compound	symmetry	system	functional	remark	result
Re	P6₃/mmc, #194	substitutional P solute on the Re site at the (0001) deformation fault (I2)	RPBE on r2SCAN geometries	not checked against measurements; the reference site may not be converged	segregation energy (on the site nearest the fault plane, negative if bound) 0.391 eV; segregation energy (on the lowest site near the fault, negative if bound) 0.030 eV
Ta(NH₂)Br₅ on N-terminated ε-TaN(101̄1)	-	-	RPBE//rev-vdW-DF2	the same calculation in rev-vdW-DF2 missed its lab check; some starts fell apart, so it may be short-lived	formation energy (against Ta(s), HBr(g), NH3(g) and H2(g)) -5.72 eV
antipolar Pbca ZrO₂ (100) slab in vacuum (6 cation layers)	-	Miller indices referred to a 10.1 × 5.3 × 5.1 Å cell, 1 HF adsorbed per 27 Å² surface cell on each side	r2SCAN on r2SCAN+rVV10 geometries	not checked against measurements; sensitive to the arrangement of H	magnitude of the difference between its faces' vacuum levels 0.02 eV
beta-Si₃N₄	-	As_Si center, total spin moment of 1 μB in the 0 charge state and 0 μB in the -1 charge state, with a metastable structure in the -1 charge state	HISS + one-dimensional multiphonon theory with HSE06 coupling	one charge is never the lowest (negative U); one vibration describes it poorly; depends on where the coupling is taken; such values missed their lab check badly, and real capture can be far faster	direct multiphonon capture cross-section at 300 K (electron capture at charge 0) 4.6e-17 cm²
gas-phase dissociation HfF4(NMe3)⁺ (in loosely held pieces) → HfF4 + NMe3⁺	-	-	ωB97M-V//ωB97X-D3(BJ)	not checked against measurements	dissociation energy at 0 K 0.21 eV
interstitial O₂ molecule in a-InGaZnO of composition In:Ga:Zn = 1:3:2	-	at a site beside a void where it rests at charge 0 as a triplet O2 molecule, with O bonded to In at 2.39 Å, and O bonded to Zn at 2.41 Å, Fermi level at the conduction band minimum, against O2 gas	DD-PBE0	a learned potential made the glass; not checked against measurements, and a related check on crystals missed; without dispersion; one site in one model	formation energy (charge 0) 1.72 eV; formation energy (charge -1) -0.03 eV; formation energy (charge -2) -1.35 eV
pyrrole adsorbed on bare RuAl(110)	-	coverage 1.00 per nm², intact	r2SCAN+rVV10	-	deformation energy of the surface 0.24 eV; deformation energy of the adsorbate 1.99 eV; interaction energy of the deformed adsorbate and surface -4.02 eV; nonlocal dispersion term of the adsorption energy -0.50 eV
C₂H₄* → 2 CH₂* on Ru(101̄1)	-	-	rev-vdW-DF2	-	C-C distance in the transition state (breaking bond) 2.02 Å; magnitude of the transition state's imaginary frequency (rigid slab) 434 cm-1; net Bader charge on the adsorbate in the transition state -0.55 e; zero-point correction to the forward barrier -0.09 eV
bare Cu(111) versus amorphous SiO2 with 4.1 OH per nm²	-	initial uptake of methoxo(methyl)bis(methylcyclopentadienyl)hafnium after the inhibitor acetic acid (100 Pa; a full layer wherever it stays), precursor at 10 Pa	transition-state theory on r2SCAN+rVV10 (no better than guessing on published processes)	this method missed its lab check on sticking probabilities; first steps on ideal surfaces, not a film's selectivity; one patch of a glass that a learned potential made; the limits are for a further step that takes 1 s or no time; the reference surface relaxed to a lower form; the slab has a lower form; this approach missed its lab check on selectivity; uptake on Cu(111) is rough; uptake on SiO2 may be too low	lower limit of log10 of the uptake rate on Cu(111) over that on SiO2 (150 °C) -16.1; lower limit of log10 of the uptake rate on Cu(111) over that on SiO2 (250 °C) -13.0; upper limit of log10 of the uptake rate on Cu(111) over that on SiO2 (150 °C) -12.9; upper limit of log10 of the uptake rate on Cu(111) over that on SiO2 (250 °C) -10.4
gas-phase reaction GaF3(AsH3) → GaF3 + AsH3	-	-	a collision-limit estimate on ωB97M(2)//PBE0-D3(BJ)	not checked against measurements	log10 of an upper bound on the high-pressure rate constant in s⁻¹ (200 °C) 9.0; log10 of an upper bound on the high-pressure rate constant in s⁻¹ (300 °C) 10.3; log10 of an upper bound on the high-pressure rate constant in s⁻¹ (400 °C) 11.3
the gas-phase reaction TaH3 → TaH2 + H	-	-	a collision-limit estimate on ωB97M(2)//PBE0-D3(BJ)	not checked against measurements; spin-orbit coupling is treated only roughly	log10 of an upper bound on the high-pressure rate constant in s⁻¹ (200 °C) -18.2; log10 of an upper bound on the high-pressure rate constant in s⁻¹ (300 °C) -12.2; log10 of an upper bound on the high-pressure rate constant in s⁻¹ (400 °C) -7.9
Si-Cl cleavage in SiH(SiH₃)₂-Cl by F⁻ (halogen-etched Si cluster model, aqueous)	-	plus 3 explicit H2O, etchant conc. 1 M, proceeding associatively	DLPNO-CCSD(T)/CBS//B3LYP-D4 plus ωB97M-V/SMD solvation	this method missed its lab check; the change with temperature is unreliable; rough, as its top isn't a saddle	log10 of the Eyring rate per bond in s⁻¹ (80 °C, 1 mol/L of etchant) 6.1
BO* → B* + O* on the Si-terminated PtSi(011) surface (b < a < c setting)	-	-	harmonic transition-state theory on rev-vdW-DF2	this method missed its lab check on barriers	log10 of the forward rate constant in s⁻¹ (200 °C) -13.4; log10 of the forward rate constant in s⁻¹ (300 °C) -8.7; log10 of the forward rate constant in s⁻¹ (400 °C) -5.4
bare (1̄11) surface of monoclinic HfO₂	-	reaction Hf(NMe2)4 → Hf(NMe2)3* + NMe2* (dissociative adsorption), in-plane supercell area 1.31 nm²	HSE06-D3(BJ)//r2SCAN+rVV10	not checked against measurements	adsorption energy before reaction (negative if bound) -4.05 eV; reaction energy (from the separated reactants to the product, at the best site found) -4.40 eV
e + TiF(OH)₃ → OH + TiF(OH)₂+ + 2e (dissociative ionization, gas phase)	-	-	B2GP-PLYP-D3(BJ)//ωB97X-D3(BJ)	not checked against measurements	thermochemical threshold energy at 0 K 12.43 eV
gas-phase dissociation Mo(NtBu)2(NH2) → Mo(NtBu)(NH2) + NtBu	-	-	r2SCAN-D4//ωB97X-D3(BJ)	not checked against measurements	bond dissociation energy at 0 K 4.71 eV
SiO₂(101) (α-cristobalite, single SiOH: 4.9 nm⁻²)	-	C atom (bonded to 3 H and C; one of 4 alike) of intact adsorbed Ti(OEt)4, adsorbed at an areal density of 0.61/nm²	HSE06 ΔSCF on r2SCAN+rVV10 geometries	its lab check passed, but had no case like this	core-level C 1s binding energy (from the vacuum level of the adsorbate-free surface, calibrated to one measured line) 290.04 eV
the aqueous conversion of [Zr(NO3)(OH)3(H2O)2] (distorted octahedral, singlet, ligand bound by 1 O) to [Zr(NO3)(OH)3(H2O)] (octahedral, singlet, ligand bound by 2 O)	-	balanced by liquid water; ligand, in any protonation state: nitrate	r2SCAN-D4/SMD//B3LYP-D4 with no outer waters	not checked against measurements	standard Gibbs energy change at 25 °C 1.2 kJ/mol
vitreous TiO₂	-	one H2O molecule, deepest energy well in a single cell, centered 2.31 Å from the closest atom of the undisturbed matrix, with a closest contact of 1.58 Å between H and O	rev-vdW-DF2 on r2SCAN+rVV10 geometries	not checked against measurements; a learned potential made the glass; for the intact gas, which may also react with the glass	solution energy (from the free gas, negative if bound) -0.63 eV
Al(C₂H₅)(acac)* → Al(C₂H₅)* + acac* on Al₃Sc(111) (Al/Sc termination)	-	acac: acetylacetonate	rev-vdW-DF2	this method puts whole depositions too far uphill	reaction energy (each species adsorbed separately) 0.10 eV
intact Ga–O bond near the amorphous Al₂O₃/amorphous InGaZnO₄ interface	-	2.3 Å into the amorphous InGaZnO4 from interface 1, total charge 0, reaction: among the atoms of Ga-O + HF, a step that breaks Ga-O and O-H and forms O-H	r2SCAN+rVV10	one path at one site in one model; a more direct path may be much lower; not checked against measurements	energy of the transition state relative to the neutral site alone and HF in the gas -0.11 eV
zinc-blende AlP	-	vacant Al lattice site, charge -3, defect conc. 1E20 cm-3, w/o free-carrier scattering	PBEsol (partly with r2SCAN force constants) + T-matrix and Boltzmann transport	the same calculation in r2SCAN missed its lab check on dopants that give free carriers; the defect's scattering is probably a little low; the change in the bonds probably reaches beyond the atoms calculated; a lower structure may have been missed; this charge state may not be the stable one	mean phonon-defect scattering rate (1 THz) 0.58 ns⁻¹; mean phonon-defect scattering rate (1.5 THz) 3.3 ns⁻¹; mean phonon-defect scattering rate (2 THz) 13 ns⁻¹; mean phonon-defect scattering rate (3 THz) 98 ns⁻¹; mean phonon-defect scattering rate (4 THz) 120 ns⁻¹; mean phonon-defect scattering rate (6 THz) 130 ns⁻¹
AlN(101̄0) surface carrying 19.4 adsorbed hydrogen atoms per nm², with no adsorbates beforehand	-	0.93 nm² slab cell	r2SCAN+rVV10	a rebuilt layer, which a real surface needn't reach; from a provisional projection	mean ICOHP of the intact back bonds to Al before the modification (surface N bonded to 1 H of the added atoms) -6.42 eV; mean ICOHP of the intact back bonds to Al after the modification (surface N bonded to 1 H of the added atoms) -5.50 eV
AlMe3 adsorbed on bare tetragonal SrTiO3(001), SrO-ended	-	adsorbed without dissociation, 0.83/nm²	HSE06-D3//r2SCAN+rVV10	not checked against measurements; the real surface's reconstruction is left out	adsorption energy (against half a free Al2Me6 molecule) -2.90 eV